Within PBEsol, rhombohedral KBa2TlI6 [R3, No. 146] is found to have a calculated widest gap near the Fermi level of 3.830 eV and a calculated gap between filled and empty levels of 3.830 eV.
A substitutional Br impurity at the Se site (site 2 of 5) in triclinic KSn2Se4 [P1, No. 1] (1 in 16) was studied in mBEEF, where its calculated widest gap near the Fermi level equals 0.783 eV and its calculated gap between filled and empty levels equals 0.000 eV.